First-principles data

When RhPd₃La₄ (Cm) is calculated with r2SCAN, the density of states within about 0.4 eV of the Fermi level is 0.662 states/eV per atom, the shear modulus (Hill average) is 18.67 GPa, the Young's modulus (Hill average) is 51.60 GPa, the energy of mixing from LaRh and LaPd in the Cmcm structure is -11.93 meV/atom, the Poisson's ratio (Hill average) is 0.382 and the longitudinal speed of sound in a polycrystal is 3.468 km/s.

When a neutral missing Ni atom (v_{Ni}) (8-fold site) in CuNi₃La (Imma) (30-atom cell) is calculated with WC, the density of states within about 0.4 eV of the Fermi level is 0.885 states/eV per atom.

When PtSTe (P2₁/m) is calculated with rev-vdW-DF2, the density of states within about 0.4 eV of the Fermi level is 0.337 states/eV per atom.

We ran r2SCAN+rVV10 on Ni₃Pd₅ (P4/mmm) and found that its density of states within about 0.4 eV of the Fermi level is 1.046 states/eV per atom, its spin polarisation near the Fermi level is -70.81 % and its largest spin moment on one atom is 1.077 μB.

When Ti2NiPd (Cmmm) is calculated with PBEsol, the density of states within about 0.4 eV of the Fermi level is 1.218 states/eV per atom, the shear modulus (Hill average) is 52.74 GPa, the Young's modulus (Hill average) is 143.7 GPa, the Poisson's ratio (Hill average) is 0.362, the longitudinal speed of sound in a polycrystal is 5.607 km/s and the transverse speed of sound in a polycrystal is 2.608 km/s.

We ran PBEsol on a neutral N interstitial in MgRhIn2 (Cmcm) (24-atom cell) and found that its density of states within about 0.4 eV of the Fermi level is 0.370 states/eV per atom.

We ran HSE06 on a neutral N interstitial (Nᵢ) in Zr₈N₇ (C2/m) (30-atom cell) and found that its density of states within about 0.4 eV of the Fermi level is 0.287 states/eV per atom.

We ran HSE06 on Cd replacing Ca (Cd_{Ca}) (18-fold site) in Zn₇Pt₄Ca₃ (P1̄) (1 in 6) and found that its density of states within about 0.4 eV of the Fermi level is 0.319 states/eV per atom.

When Te replacing Se (Te_{Se}) in ScYSe₂ (R3̄m) (1 in 14) is calculated with r2SCAN+D3(BJ)-ATM, the density of states within about 0.4 eV of the Fermi level is 0.542 states/eV per atom.

We ran HISS on La substituting for W (12-fold site) in W (Pm-3n) (3.12% La) and found that its density of states within about 0.4 eV of the Fermi level is 0.416 states/eV per atom.

We ran vdW-DF-cx on Sr replacing Hf (Sr_{Hf}) (13-fold site) in Hf₅Te₄ (I4/m) (1 in 15) and found that its density of states within about 0.4 eV of the Fermi level is 0.637 states/eV per atom.

When Pb₂Y₁₂As₇Sb₇ (R3̄) (far pair) is calculated with r2SCAN+SOC, the density of states within about 0.4 eV of the Fermi level is 0.284 states/eV per atom.

When Mn replacing Cu (Mn_{Cu}) in CuRu₂Ti₃ (P4/mmm) (1 in 4) is calculated with r2SCAN, the density of states within about 0.4 eV of the Fermi level is 0.567 states/eV per atom.

When Al replacing Zn (Al_{Zn}) in Zn₂CuPd₉ (P4/mmm) (1 in 8) is calculated with HISS, the density of states within about 0.4 eV of the Fermi level is 0.577 states/eV per atom.

We ran TM on Au substituting for Pt (site 3 of 3) in NbV4Pt5 (P4/mmm) (10% Au) and found that its density of states within about 0.4 eV of the Fermi level is 0.841 states/eV per atom.

We ran PBEsol on Sn replacing Cu (Sn_{Cu}) in CuCaO₂ (P4/mmm) (1 in 8) and found that its density of states within about 0.4 eV of the Fermi level is 0.119 states/eV per atom.

We ran r2SCAN+SOC on Zr4RuAlC2 (P-6m2) and found that its density of states within about 0.4 eV of the Fermi level is 0.519 states/eV per atom.

We ran HISS on Re substituting for Ir in IrGe4 (P3121) (1 in 6) and found that its density of states within about 0.4 eV of the Fermi level is 0.221 states/eV per atom.

When Ga replacing Si (Ga_{Si}) (site 2 of 3) in BaSi₆ (Cmcm) (1 in 36) is calculated with r2SCAN, the density of states within about 0.4 eV of the Fermi level is 0.300 states/eV per atom.

We ran r2SCAN on Ga substituting for Cu in CuCr2Te4 (I41/amd) (1 in 4) and found that its density of states within about 0.4 eV of the Fermi level is 0.234 states/eV per atom, its spin polarisation near the Fermi level is 34.68 %, its net spin moment of the cell is 23.04 μB and its largest spin moment on one atom is 3.239 μB.

We ran r2SCAN on a neutral missing Ga atom (v_{Ga}) (site 1 of 5) in Ga₇AuLa₂ (P4̄m2) (30-atom cell) and found that its density of states within about 0.4 eV of the Fermi level is 0.319 states/eV per atom.

When a neutral H interstitial in Sc2HfS4 (Cmmm) (28-atom cell) is calculated with PBEsol, the density of states within about 0.4 eV of the Fermi level is 0.370 states/eV per atom.

We ran PBEsol on a neutral missing N atom (v_{N}) (site 1 of 2) in Nb₂CN (P6̄m2) (48-atom cell) and found that its density of states within about 0.4 eV of the Fermi level is 0.477 states/eV per atom.

When a neutral Mg-on-Al antisite in Mg4La5Al (P4/mmm) (40-atom cell) is calculated with HSE03, the density of states within about 0.4 eV of the Fermi level is 0.867 states/eV per atom.

When Ti5MoZn4 (P4/mmm) is calculated with PBEsol, the density of states within about 0.4 eV of the Fermi level is 0.830 states/eV per atom.

When Sn₄AsTe₇ (P3̄m1) is calculated with optB88-vdW, the density of states within about 0.4 eV of the Fermi level is 0.440 states/eV per atom.

When Cd substituting for Pd (9-fold site) in Pd3Te2 (Cmcm) (8.33% Cd) is calculated with r2SCAN, the density of states within about 0.4 eV of the Fermi level is 0.466 states/eV per atom.

We ran r2SCAN+D3(BJ) on Nb replacing Mo (Nb_{Mo}) in Mo₂WTaSe₈ (Imm2) (1 in 4) (remark: doubtful: the cells may differ in a second way, such as a distortion that only some of them made, so their differences needn't come from the stated change) and found that its density of states within about 0.4 eV of the Fermi level is 0.396 states/eV per atom.

We ran PBEsol on Eu replacing Sr (Eu_{Sr}) (next to 2 Pd and 10 Sn) in Sn₃PdSr₂ (Fmmm) (25% Eu) and found that its density of states within about 0.4 eV of the Fermi level is 0.958 states/eV per atom, its spin polarisation near the Fermi level is 53.37 %, its net spin moment of the cell is 6.913 μB and its largest spin moment on one atom is 6.831 μB.

When Ge replacing Al (Ge_{Al}) (next to 6 Al, 2 Nb, 2 Ti and 2 W) in Al₅WNbTi (P4/mmm) (1 in 20) is calculated with PBEsol, the density of states within about 0.4 eV of the Fermi level is 0.587 states/eV per atom.

When a substitutional Sn atom (Sn_{Mg}) in hcp elemental magnesium (1 in 36) is calculated with PBEsol, the density of states within about 0.4 eV of the Fermi level is 0.383 states/eV per atom.

We ran r2SCAN+D3(BJ) on Sn₂HfS₂TeSe₃ (Cm) and found that its density of states within about 0.4 eV of the Fermi level is 0.178 states/eV per atom.